First-principles data

r²SCAN predicts that an O atom (bonded to 1 Ga and 2 Zn; 3.00 Å from the defect) at interstitial H (charge -1; as a hydroxyl; nearest metals Zn at 2.3 Å, Zn at 2.5 Å, Zn at 2.6 Å, In at 2.7 Å and Ga at 3.3 Å) in InGaZnO$_4$ in the amorphous state (remark: such values missed their lab check; a learned potential made the glass; it may ionize in a larger cell; metals trap two of the electrons, and in HSE06 such forms are almost never as stable as charge +1) has a quadrupole coupling C_Q of ¹⁷O of 5.05 MHz and a field-gradient asymmetry η of 0.36.